With r2SCAN+rVV10, we obtain for polar o-ZrO₂ with 3.12% of the cations replaced by Sr and 1.56% of the O sites left vacant as compensation ((111) film, in-plane biaxial strain -1%, a single quasi-random Zr₃₁SrO₆₃ configuration) an effective coordination number of Sr of 6.3, an average bond distance of Sr to its bonded neighbors of 2.437 Å, an effective coordination number of Zr of 6.7, an average bond distance of Zr to its bonded neighbors of 2.137 Å, an effective coordination number of O of 3.4 and an average bond distance of O to its bonded neighbors of 2.138 Å.